Crystal & Symmetry & System & Theory & Remark & Result \\
\hline
(101̄1) Cu₃Ni₂ surface & R3̄m, #166 & film 8.7 angstroms in thickness & RPBE & - & density of states N(E) averaged over approximately E_F ± 0.2 eV 0.867 states/eV per atom; near-E_F spin polarization -45.14 %; maximum local spin moment 0.607 μB \\
(010) Ga₂ZrScGe₂ surface & Amm2, #38 & film 7.7 angstroms in thickness & LDA & - & density of states N(E) averaged over approximately E_F ± 0.2 eV 0.512 states/eV per atom \\
InYCl₂ & R3m, #160 & two-dimensional crystal, 3L & PBE+D3(BJ) & - & density of states N(E) averaged over approximately E_F ± 0.2 eV 1.009 states/eV per atom \\
(100) NiZrSi₂ surface & Pmn2₁, #31 & film 7.7 angstroms in thickness & PBEsol & - & density of states N(E) averaged over approximately E_F ± 0.2 eV 0.338 states/eV per atom \\
MoTiN₂ & - & film with its surfaces parallel to the (101̄0) planes, roughly 7 Å in thickness, outermost N sites occupied by C & PBEsol & - & density of states N(E) averaged over approximately E_F ± 0.2 eV 0.502 states/eV per atom \\
Fe & Fm-3m & (001) surface, 18.7 Å film & PBE & doubtful & density of states N(E) averaged over approximately E_F ± 0.2 eV 1.830 states/eV per atom \\
Cd₃Os₄Si₃ & C2/m, #12 & - & PBEsol & - & density of states N(E) averaged over approximately E_F ± 0.2 eV 0.722 states/eV per atom \\
(100) PtCoGe₂ surface & Pmn2₁, #31 & film 5.4 angstroms in thickness & revPBE & - & density of states N(E) averaged over approximately E_F ± 0.2 eV 0.717 states/eV per atom \\
AlB2-type TiB2 & P6/mmm & (11-20) surface, 10.6 Å film & LDA & - & density of states N(E) averaged over approximately E_F ± 0.2 eV 0.456 states/eV per atom \\
(010) AlNi₂As surface & Pmc2₁, #26 & film 5.6 angstroms in thickness & PBE & - & density of states N(E) averaged over approximately E_F ± 0.2 eV 0.583 states/eV per atom \\
Mo₃TaN₄ & - & film with its surfaces parallel to the (101̄0) planes, roughly 7 Å in thickness, outermost N sites occupied by As & r²SCAN+D3(BJ)+SOC & - & density of states N(E) averaged over approximately E_F ± 0.2 eV 0.586 states/eV per atom \\
ZnNi & - & film with its surfaces parallel to the (110) planes, roughly 8 angstroms thick & PBEsol & - & density of states N(E) averaged over approximately E_F ± 0.2 eV 0.478 states/eV per atom \\
WTe2 & Pmn21 & sheet, 2 layers & r²SCAN+rVV10 & - & density of states N(E) averaged over approximately E_F ± 0.2 eV 0.139 states/eV per atom \\
ordered PtS₀.₅Se₀.₅Te & P3m1, #156 & - & PBE+D3(BJ) & - & density of states N(E) averaged over approximately E_F ± 0.2 eV 0.323 states/eV per atom \\
(010) GaAgSeTe surface & Cm, #8 & film 4.0 angstroms in thickness & PBEsol & doubtful: the cells may differ in a second way, such as a distortion that only some of them made, so their differences needn't come from the stated change & density of states N(E) averaged over approximately E_F ± 0.2 eV 0.248 states/eV per atom \\
CuO & P42/mmc & (101) surface, 10.3 Å film & PBEsol & - & density of states N(E) averaged over approximately E_F ± 0.2 eV 0.583 states/eV per atom \\
ZrAgZnC2 & I-4m2 & (100) surface, 4.1 Å film & r²SCAN+D3(BJ)-ATM & - & density of states N(E) averaged over approximately E_F ± 0.2 eV 0.522 states/eV per atom \\
PtGe₂ & - & film with its surfaces parallel to the (100) planes, roughly 12 Å in thickness, outermost Ge sites occupied by Pb & r2SCAN & - & density of states N(E) averaged over approximately E_F ± 0.2 eV 0.507 states/eV per atom \\
CrB & - & film with its surfaces parallel to the (001) planes, roughly 9 Å in thickness, outermost Cr sites occupied by W & PBEsol & - & density of states N(E) averaged over approximately E_F ± 0.2 eV 0.755 states/eV per atom \\
(110) B1 InN surface & - & film 6.6 angstroms in thickness & optB86b-vdW & - & density of states N(E) averaged over approximately E_F ± 0.2 eV 0.194 states/eV per atom \\
(0001) rhombohedral Sb surface & - & film 7.4 angstroms in thickness & PBE & doubtful & density of states N(E) averaged over approximately E_F ± 0.2 eV 0.097 states/eV per atom \\
(112̄0) NbSbF surface & R3m, #160 & film 6.1 angstroms in thickness & PBEsol & - & density of states N(E) averaged over approximately E_F ± 0.2 eV 0.378 states/eV per atom \\
(110) CsCl-type FeV surface & - & film 16.1 angstroms in thickness & r²SCAN+rVV10 & doubtful & density of states N(E) averaged over approximately E_F ± 0.2 eV 0.860 states/eV per atom; near-E_F spin polarization 25.37 %; maximum local spin moment 1.993 μB \\
(010) In₂Pd surface & I4/mmm, #139 & film 5.5 angstroms in thickness & PBEsol & doubtful & density of states N(E) averaged over approximately E_F ± 0.2 eV 0.390 states/eV per atom \\